HSE06 run on Ag₉Au₃Sn₄ (P3m1) finished: enthalpy of formation = 0.07 eV atom⁻¹
mBEEF run on La₅SnTe₄(110) slab (I4/m), d_slab = 14.4 Å finished: E_vac − E_F = 2.76 eV
r2SCAN run on Ge₃Sc (Cmcm) finished: V/N = 18.5 Å³ per atom
PBEsol run on AsU(001) slab (Fm3̄m), d_slab = 11.4 Å finished: surface energy γ = 1.10 J m-2
HSE06 run on Hf3Zr4CN6 (P1), neutral N vacancy (site 1 of 6), 28-atom cell finished: DOS near E_F (about ±0.4 eV) = 0.264 states/eV per atom
r2SCAN+SOC run on Ca₂GaPd₆ (C2/m), In substituting for Pd (In_Pd) (11-fold site), 1 of 24 replaced (remark: doubtful: it includes the strain energy of another functional's geometry) finished: energy of substitution = -0.31 eV
r2SCAN run on GeNiSr₂(112̄0) slab (R3m), d_slab = 10.5 Å finished: DOS near E_F (about ±0.2 eV) = 0.848 states/eV per atom
r2SCAN+D3(BJ) run on AlGa₆N₇ (Cm), neutral N monovacancy (V_N) (site 3 of 7), 28 atoms per supercell, pure elements as reference finished: E_form = 4.70 eV
BEEF-vdW run on WIrO6 (Fm-3m), Nb substituting for W, 1 in 4 finished: DOS near E_F (about ±0.4 eV) = 0.515 states/eV per atom
r2SCAN run on Ce₂S₃, thin film exposing the (001) face, approximately 8 Å thick, with Te on the outermost S sites finished: ionization potential (IP) = 4.25 eV
TASK run on MnNb₁₄W (P4/mmm), neutral Mn on the Nb site (Mn_Nb) (site 4 of 5), supercell size: 32 atoms finished: DOS near E_F (about ±0.4 eV) = 1.062 states/eV per atom
LDA run on N₂SeZr₂ (P6₃/mmc), Si substituting for N (Si_N), 1 of 16 replaced (remark: doubtful: it includes the strain energy of another functional's geometry) finished: energy of substitution = 6.66 eV
SevenNet-0 (machine-learned potential) run on CuTi₅(100) slab (Cmmm), d_slab = 4.0 Å finished: surface energy γ = 1.56 J m-2
HISS run on Ta4NbC5, (001) film, about 9 Å thick, with V for the outermost Ta finished: computed bandgap energy = 0.00 eV
r2SCAN run on AgF₅Rh (C2/c), neutral F monovacancy (V_F) (site 1 of 3), supercell size: 28 atoms finished: DOS near E_F (about ±0.4 eV) = 0.442 states/eV per atom, electron spin polarization in an energy window around E_F = -63.73 %, net magnetic moment of the simulation cell (spin only) = 5 Bohr magnetons, maximum spin magnetic moment on a single atom = 0.765 Bohr magnetons
N12-SX run on Br₂Cl₄Cs₂Te(100) slab (I4/mmm), d_slab = 11.3 Å finished: electron affinity (EA) = 3.38 eV